First-principles data

At the RPBE//r²SCAN+rVV10 level, the reaction Ru(cymene)(chd) → C16H21Ru* + H* (by C-H scission; Ru(cymene)(chd) = (1,3-cyclohexadiene)(p-cymene)ruthenium) on O-terminated TiN(111) with 1 ML O on the sites of the next N layer and H on 1/3 of the O atoms (0.93 nm² supercell) (remark: r2SCAN+rVV10 missed its lab check on barriers; crowded by its periodic images) shows an Ea from the adsorbed state of 3.36 eV and a TS energy relative to separated reactants of 3.72 eV. According to r²SCAN+rVV10, HfCl4 adsorbed on a full inhibitor layer of trichloro(propyl)silane (bound by Si(nPr)Cl3 + H* → SiC3H7Cl2* + HCl; 2.5 per nm²), less one molecule per cell, on amorphous HfO2 with 6.7 OH per nm² (1.19 nm² cell) (remark: one patch of a glass that a learned potential made) has a shortest Cl–Hf distance between the molecule and the surface (Cl in the molecule, Hf in the surface) of 3.02 Å, a shortest Hf–O distance between the molecule and the surface (Hf in the molecule, O in the surface) of 2.20 Å, a precursor Hf height relative to the top of the undisturbed layer (highest heavy atom) of -3.7 Å and a net charge of the adsorbed molecule by Bader charge analysis of -0.11 e. According to transition-state theory on optB88-vdW//r²SCAN+rVV10, the reaction O-H* + LaCp3 → O-La(C5H5)2* + CpH (LaCp3 = tris(cyclopentadienyl)lanthanum) at a full inhibitor layer of (dimethylamino)trimethylsilane (bound by SiMe3(NMe2) + H* → SiC3H9* + C2H7N; 2.8 per nm²), less one molecule per cell, on a-SiO2 slab with 4.1 surface OH per nm² (at a gas pressure of 10 Pa, in a 1.45 nm² simulation cell) (remark: not checked against measurements; one patch of a glass that a learned potential made; the slab has a lower form; with estimated vibrations) has an activation energy of the reaction from the adsorbed state, from the local Arrhenius slope at 250 °C of 0.54 eV, a log10 k_fwd (k_fwd in s⁻¹, adsorbed reactant) at 250 °C of 6.2, a log10(k_rev/s⁻¹) at 250 °C of 8.0 and a log10 of the reaction probability at 250 °C of -0.3. According to rev-vdW-DF2//r²SCAN+rVV10, bis(cyclopentadienyl)dimethylhafnium adsorbed on a full inhibitor layer of 3-hexyne (bound by hexyne → C6H9* + ½ H2; 3.2 per nm²) on clean Ru(0001) surface (1.57 nm² supercell) (remark: not checked against measurements) has an adsorption energy of the intact molecule, negative when bound of -0.58 eV. At the transition-state theory on rev-vdW-DF2//r²SCAN+rVV10 level, the reaction HfCp(NMe2)3 → C11H22HfN3* + H* (by C-H scission; HfCp(NMe2)3 = (cyclopentadienyl)tris(dimethylamido)hafnium) at a full inhibitor layer of benzenethiol (bound by PhSH → C6H5S* + ½ H2; 2.0 per nm²), less one molecule per cell, on clean W(110) surface (at a gas pressure of 10 Pa, in a 1.48 nm² simulation cell) (remark: not checked against measurements; with estimated vibrations) shows a log10 of the net rate per site in s⁻¹ at 150 °C, ignoring competing reactions of 4.1, a log10 of the net rate per site in s⁻¹ at 250 °C, ignoring competing reactions of 4.1 and a log10 of the net rate per site in s⁻¹ at 350 °C, ignoring competing reactions of 4.0.